Simulation summary

Cd3HgSe4 in No. 215 by r2SCAN+rVV10 => modulus of rigidity 14 GPa, tensile modulus 38 GPa
ReSmCs2N4 in No. 31 by DFT-r2SCAN => modulus of rigidity 22 GPa, tensile modulus 57 GPa
Ta4Cu2O11 in No. 15 by DFT-r2SCAN => modulus of rigidity 47 GPa, tensile modulus 130 GPa
WVO4 in No. 7 by r2SCAN+U => modulus of rigidity 58 GPa, tensile modulus 156 GPa
DyNiCuSi2 in I-4m2 by DFT-r2SCAN => modulus of rigidity 78 GPa, tensile modulus 196 GPa
NaHf5Al4C8 in R-3m by DFT-r2SCAN => modulus of rigidity 125 GPa, tensile modulus 299 GPa
MoLuO4 in No. 15 by r2SCAN+U => modulus of rigidity 80 GPa, tensile modulus 208 GPa
calcite-type VBO3 by r2SCAN+U => modulus of rigidity 96 GPa, tensile modulus 250 GPa
CuNi4Co3Si16 in No. 166 by DFT-r2SCAN => modulus of rigidity 83 GPa, tensile modulus 215 GPa
Pt2TiO6 in Pbcn by r2SCAN+U => modulus of rigidity 101 GPa, tensile modulus 265 GPa
Si3P3H in No. 62 by DFT-r2SCAN => modulus of rigidity 22 GPa, tensile modulus 42 GPa
MoNb4C5 in No. 166 by DFT-r2SCAN => modulus of rigidity 203 GPa, tensile modulus 503 GPa